Computed values

HSE06 on r2SCAN+rVV10 geometries predicts that a free-standing (101) slab of polar orthorhombic (Pca21) ZrO₂ with 7 cation layers (polar axis ∥ c, adsorbate-free) (remark: not checked against measurements; it may have no barrier to the lower form; only metastable; the k-mesh can miss a band edge) has an electron affinity of the P+ face measured from the bulk E_C of 0.68 eV.

one-shot HSE06 on r2SCAN+rVV10 orbitals and geometries predicts that a free-standing (001) slab of polar orthorhombic (Pca21) Hf₀.₅Zr₀.₅O₂ with 6 cation layers (polar axis c, Hf and Zr in alternate planes, at +1.5% biaxial strain, bare, faces named by its polarization as cut) (remark: not checked against measurements; the film left that phase as it relaxed, and what it became depends on the search; the k-mesh can miss a band edge) has an electron affinity of the positive polar surface of 2.79 eV and an electron affinity (negative polarization face) of 2.79 eV.